Computed values

PBEsol predicts that AuCu5AgIn2 (Cm) has a compression modulus of 132 GPa.

PET-OMAD-S (machine-learned potential) predicts that In₅AgY (P4/mmm) has a compression modulus of 58 GPa.

MACE-MPA-0 (machine-learned potential) gives Mo₂W₃Ta (P4/mmm) a compression modulus of 335 GPa.

PBEsol predicts that ZnNi₈Ir₂ (C2/m) has a compression modulus of 245 GPa.

PBEsol predicts that V4N2PAs (P-6m2) has a compression modulus of 233 GPa.

PBEsol predicts that LaAuAgGe2 (I-4m2) has a compression modulus of 100 GPa.

SOGGA gives MgZn3STe3 (Pm) a compression modulus of 51 GPa.

PBEsol gives Tl2PbI4 (C2/m) a compression modulus of 10 GPa.